Calculated properties

[HISS] defect complex of Sn_In and F near the interface of amorphous HfO2 on amorphous In2O3, at a depth of 0.3 Å in amorphous In2O3 from interface 1 (remark: one site in one model; includes a wider rearrangement of the stack; involves a charge at which the stack's own anions bond to each other; its depth differs with its charge; the same calculation in HSE06 missed its lab check): transition level above valence band of amorphous In2O3 (+2/0) = 1.51 eV